crystal	space group	system	theory	remark	result
CsRbO	F-43m	-	LDA	without LO-TO splitting	highest Γ-point phonon frequency 177 cm-1
Cd3MgSeTe3	P3m1	-1.5% uniaxial deformation along [11-20]	HSEsol	-	calculated Eg 1.30 eV
MnCoNi2Te8	C2/m	-	r2SCAN	not the ground state; doubtful: it includes the strain energy of another functional's geometry	enthalpy of formation -0.24 eV per atom
Lu2YF3Br6	C2/m	-	SevenNet-l3i5+D3(BJ) (machine-learned potential)	-	average volume per atom 27.4 Å³/atom
GaCsPH	P3m1	-	rMS-RPBEl	-	enthalpy of formation -0.29 eV per atom
Ga2In2Co2Fe	Fmmm	-	r2SCAN	doubtful	net spin moment 0.03 μ_B/atom
In2Ga2AlAs2Sb3	Cm	-	r2SCAN+rVV10	-	enthalpy of formation -0.27 eV per atom
SnCo4Mn3	I4/mmm	-	HSE06	doubtful	average volume per atom 14.2 Å³/atom
Al5In2As4P3	R3m	-	HSE06	-	enthalpy of formation -0.54 eV per atom
InAl3P2Sb2	P3m1	-	HSE06	-	average electron effective mass 0.22 m_0
VCs3O4	Imm2	-	HSE06	-	average volume per atom 24.4 Å³/atom
Ir6WNb	P-6m2	-	PBEsol	-	average volume per atom 14.4 Å³/atom
V2Ta	P-3m1	on the lattice of V2W	HISS+SOC	-	density of states within about 0.2 eV of the Fermi energy 1.110 states/eV per atom; ⟨vF⟩ 3.115 10⁵ m/s
In4TeSe2S	Cm	ε_biax = -4.5% in the (100) plane	LDA	-	E_strain 32.63 meV atom⁻¹; average in-plane normal stress (+ tensile, − compressive) -4.321 GPa
NaLiSe	P42/mmc	-	r2SCAN	-	average electron effective mass 0.29 m_0
AgYPbS2Se	Cmcm	-	r2SCAN+rVV10+SOC	-	average electron effective mass 0.50 m_0
Sc2Ru3Sn	C2/m	-	PBEsol	-	density of states within about 0.4 eV of the Fermi energy 0.790 states/eV per atom
PbAgKF6	P312	-	PBEsol	doubtful	hole conductivity effective mass (directional harmonic mean) 9.023 m_0
Bi2ZnSr2	Cmc21	-	r2SCAN	without LO-TO splitting	highest Γ-point phonon frequency 152 cm-1
NbAuLi	Cmme	-	LDA	-	average volume per atom 16.1 Å³/atom
C6N6O3	P63/m	at 1 GPa	HSE06+D3(BJ)	-	average volume per atom 12.4 Å³/atom
La4Pt2Cu5Ag	Fmm2	-	BEEF-vdW	-	density of states within about 0.4 eV of the Fermi energy 0.682 states/eV per atom
NaRbTeBr6	P312	-	PBEsol+D4	-	shear modulus (VRH average) 2.87 GPa; VRH Young's modulus 7.89 GPa; C11 17.95 GPa; C12 12.64 GPa; C13 8.11 GPa
Na2Li2CaP2	R-3m	-2.4% uniaxial strain along [1-100], other dimensions held	r2SCAN	-	static dielectric constant 13.4
Rb2CsAt3	P-3m1	-	PBEsol	-	lowest ω_opt(Γ) (< 0 if imaginary) 29.97 cm-1; mean high-frequency relative permittivity 3.176; static refractive index n(0) averaged over directions 1.782; signed birefringence (nε − nω) 0.003
Cu2InYO4	R-3m	1/1 superlattice	PBEsol	-	C44 14.51 GPa; Hill-averaged Poisson ratio 0.380; polycrystalline longitudinal sound velocity 5.567 km s⁻¹; polycrystalline transverse sound velocity 2.450 km s⁻¹; ΘD (elastic) 338.9 K
AlPt2La	R-3m	-	HSE06	doubtful: it includes the strain energy of another functional's geometry	enthalpy of formation -1.25 eV per atom
ZnCuNiTi	F-43m	-	PET-OMat-S (machine-learned potential)	-	compression modulus 141 GPa
TiV2RuN2	Imm2	-	r2SCAN	-	density ρ 7.052 g/cc; mean nearest-neighbour (NN) spacing 1.999 Å; cell length a 3.989 Å; lattice parameter b 4.195 Å; lattice parameter c 7.848 Å; mean bond length between the V site and its 3 nearest neighbours 1.991 Å
CsIS3	R3m	-	SevenNet-l3i5+D3(BJ) (machine-learned potential)	doubtful: it relaxed to a cell whose proportions differ from the given one's by over 8%	average volume per atom 31.2 Å³/atom
AlGaIn3Sb5	R3m	-	PBEsol	-	ΘD (elastic) 215.9 K
CdCaBr2	R-3m	-	WC	-	enthalpy of formation -1.43 eV per atom